{"formula": "Si-precovered Mo(321) (16.2 Si per nm²) with adsorbed MoCl", "case": "periodic surface cell of 1.11 square nanometres", "xc": "optB88-vdW//rev-vdW-DF2", "remark": "the same calculation in rev-vdW-DF2 missed its lab check on clean surfaces", "formation energy referenced to solid Mo and gas-phase HCl and H2 [eV]": -1.33}
{"formula": "SiH3N(C(CH3)(NCH3))(CH3) adsorbed on Si-terminated MnP-type RhSi(011) (axes b < a < c)", "xc": "detailed balance with unit sticking on optB88-vdW//rev-vdW-DF2", "remark": "the same calculation in rev-vdW-DF2 missed its lab check on binding energies; some starts fell apart, so it may be short-lived", "common logarithm of the desorption rate coefficient k_des in s⁻¹ at 200 °C": 1.2, "common logarithm of the desorption rate coefficient k_des in s⁻¹ at 300 °C": 4.3, "common logarithm of the desorption rate coefficient k_des in s⁻¹ at 400 °C": 6.4}
{"formula": "amorphous InGaZnO4 of low density (4.75 g/cm³)", "case": "O atom (bonded to 3 In and 1 Zn at 2.09 to 2.23 Å), defect-free, quenched sample 2", "xc": "r²SCAN with semicore states", "remark": "such values missed their lab check; a learned potential made the glass", "¹⁷O quadrupolar coupling constant C_Q [MHz]": 3.09}
{"formula": "polar orthorhombic HfO2 (space group 29) with cation-site Al at 18.8% and compensating O vacancies on 4.69% of the O sublattice", "case": "stress-free, Hf26Al6O61 SQS supercell, one configuration", "xc": "r²SCAN+rVV10", "remark": "the polar phase is strongly distorted", "ρ [g cm⁻³]": 9.278, "effective frequency of the polar lattice vibrations [1/cm]": 265}
{"formula": "the gas-phase reaction MoOF4 + C6H5OH → MoO(OC6H5)F3 + HF", "case": "second reactant: a molecular model of a phenolic hydroxyl; surface modeled: an oxidised carbon mask, or a resist", "xc": "PW6B95-D3(BJ)//ωB97X-D3(BJ)", "remark": "not checked against measurements", "activation enthalpy at 298 K relative to the separated reactants on the singlet surface [kJ mol⁻¹]": 21.2}
{"formula": "wurtzite-type AlN with magnesium substituted on 25% and silicon on 25% of the cation sites", "case": "stress-free, Al24Mg12Si12N48 SQS supercell, one configuration", "xc": "HSE06 on r²SCAN+rVV10 geometries", "remark": "this method missed its lab check", "calculated energy gap (counting any defect levels) [eV]": 4.17}
{"formula": "amorphous Ga2O3 (a-Ga2O3)", "case": "O atom (bonded to 3 Ga; 2.36 Å from the defect) at an O vacancy holding two H (charge 0; as two H on metals; the missing O was bonded to 3 Ga; nearest metals Ga at 1.8 Å, Ga at 1.8 Å, Ga at 2.5 Å, Ga at 3.1 Å and Ga at 3.5 Å)", "xc": "r2SCAN", "remark": "such values missed their lab check; a learned potential made the glass", "¹⁷O quadrupolar coupling constant C_Q [MHz]": 6.58, "electric field gradient asymmetry parameter": 0.46}
{"formula": "C54 TiSi2", "sg": "Fddd", "case": "r2SCAN structure, axes a < b < c", "xc": "HSE06", "G/A (ballistic) across (111) [×10¹⁵ S/m²]": 0.618}